Q: What does PBEsol on HSE06 geometries give for Ge on Si's site next to interstitial Cu in alpha-quartz SiO2 in P3221 (charge +2, spin 1/2, about C1 symmetry)?
A: The total spin population on the Cu atoms is 0.60 electrons, the total spin population on the Ge atoms is 0.00 electrons, the total spin population on the O atoms is 0.39 electrons and the total spin population on the Si atoms is 0.00 electrons.

Q: What does r2SCAN on HSE06 geometries give for Sr on Hf's site next to interstitial Cu in monoclinic HfO2 in P21/c (charge 0, spin 1/2, about C1 symmetry)?
A: The total spin population on the Cu atoms is 0.56 electrons, the total spin population on the Hf atoms is -0.01 electrons, the total spin population on the O atoms is 0.45 electrons and the total spin population on the Sr atoms is 0.00 electrons.

Task: estimate the r2SCAN on HSE06 geometries result for a Cu–Li defect pair (Cu_Zn–Li_i) in zinc oxide (charge state +1, total spin 1/2, approximate point group C1).
Answer: total spin population on the Cu atoms 0.65 electrons, total spin population on the Li atoms 0.00 electrons, total spin population on the O atoms 0.32 electrons and total spin population on the Zn atoms 0.03 electrons

Task: estimate the DD-PBE0 on HSE06 geometries result for Cu on Mg's site in MgO in Fm-3m (charge +1, spin 1, about Oh symmetry).
Answer: total spin population on the Cu atoms 1.08 electrons, total spin population on the Mg atoms 0.00 electrons and total spin population on the O atoms 0.92 electrons